DFT results

When Co$_2$CrO$_5$ in C2/c is calculated with r²SCAN+U, the maximum local spin magnetic moment μ$_{spin}$ within a sphere is 1.87 μ_B and the energy change from the most favourable altermagnetic order to the most favourable competing order is -4.7 meV per magnetic atom.
When AmP$_7$ in P2$_1$/c is calculated with r2SCAN, the maximum local spin magnetic moment μ$_{spin}$ within a sphere is 6.37 μ_B and the energy change from the most favourable altermagnetic order to the most favourable competing order is -4.6 meV per magnetic atom.
We ran r²SCAN+U on Pb2CeMnO6 in C2/m and found that its maximum local spin magnetic moment μ$_{spin}$ within a sphere is 2.62 μ_B.
We ran r²SCAN+U on Ba$_3$O$_9$W$_2$Zn in C2 and found that its maximum local spin magnetic moment μ$_{spin}$ within a sphere is 0.39 μ_B and its energy change from the most favourable altermagnetic order to the most favourable competing order is -28 meV per magnetic atom.